At the r2SCAN+rVV10 level, amorphous La58Zr42 oxide (remark: a learned potential made the glass; this method failed its lab check; its conductivities tend to be low) shows a Allen-Feldman thermal conductivity at 300 K of 0.771 W/(m K) and a thermal diffusivity at 300 K of 0.346 mm²/s.